* BiSb3Se3Te3, isolated sheet: PBE m_e* 0.10 m0
* B2NP in P-4m2: LDA m_e* 0.23 m0
* GeSi7C8 in Cm: PBEsol (remark: doubtful) m_e* 0.35 m0
* ordered AlP0.75As0.25 in R3m: r2SCAN m_e* 0.33 m0
* CdB2ZrO6 in R-3, (0001) plane strained biaxially by +1%: PBE m_e* 0.65 m0
* β-GaSe in P6_3/mmc, [1-100], [0001] shear strain component = +1.12%: LDA (remark: doubtful) m_e* 0.10 m0 [experiment: unstrained GaSe (hexagonal, P63/mmc): electron mass 0.5 m_e (in the basal plane)]
* ordered Sn0.25Ge0.75Te in Cm, (001) plane strained biaxially by -1%: r2SCAN m_e* 0.20 m0
* MgTiO3 in P4mm: r2SCAN (remark: doubtful) m_e* 1.05 m0
* Ga2Ge4O11 in P-1: r2SCAN+rVV10 m_e* 0.38 m0
* ScLuO3 in R-3c, same cell size and shape as YLuO3: PBEsol m_e* 0.60 m0
* CsNaF2 in R-3m, +0.5% biaxial strain in the (0001) plane: revPBE m_e* 0.47 m0
* ZrSi2O6 in C222: PBE m_e* 0.64 m0
* TiGeO4 in Pmn21, on the lattice of SnGeO4: PBE+U m_e* 0.40 m0
* HfSnS4 in P3m1: r2SCAN+rVV10 m_e* 0.56 m0
* ordered Hf0.5Zr0.5O2 in Pc: mBJ m_e* 2.04 m0
* InGa2N3 in Cm, -1% biaxial strain in the (100) plane: PBE m_e* 0.08 m0
* Cd2WMoO8 in P2, under uniaxial strain of +2.4% in the [001] direction, other dimensions fixed: PBE (remark: doubtful: the k-points may have missed a band edge, or a crossing of bands) m_e* 1.52 m0
* InGa2Al2As5 in I-4m2, (001) plane strained biaxially by +1%: PBEsol m_e* 0.04 m0
* TiMoN2O2 in C2/m, (010) plane strained biaxially by +0.5%: PBEsol m_e* 0.86 m0
* ScN in P6_3/mmc, [0001], [1-100] shear strain component = +1.12%: vdW-DF-cx m_e* 0.34 m0
* TiGeSiO6 in P2, under uniaxial strain of -3.6% in the [001] direction, other dimensions fixed: PBEsol (remark: doubtful) m_e* 3.68 m0
* TaNb2VO10 in Pm: PBEsol (remark: doubtful) m_e* 2.14 m0
* Mg2CaHgO4 in R3m, at a pressure of 15 GPa: vdW-DF m_e* 0.46 m0
* α-Fe2O3, +4.5% (0001) biaxial strain, out-of-plane dimension fixed: PBE (remark: doubtful: the run may have ended in a false, metastable or unconverged electronic or spin state) m_e* 4.12 m0
* BiAl3O6 in R3: LAK m_e* 0.66 m0
* ordered Cs0.5K0.5F in P4/mmm: LDA m_e* 0.48 m0
* MgLa2O4 in I4/mmm: PBEsol m_e* 0.55 m0
* AgNaF2 in R-3m: rSCAN m_e* 0.57 m0
* ScIn2AlO6 in R3, +1% uniaxial deformation along [0001]: PBE m_e* 0.31 m0
* La3BiO4Cl4 in I4mm: vdW-DF-C09 m_e* 0.70 m0
* GaTe, isolated sheet, +2% in-plane biaxial strain: LDA m_e* 0.11 m0
* CaCl2-type CaBr2 in Pnnm, +1% uniaxial strain along [010]: PBE m_e* 0.80 m0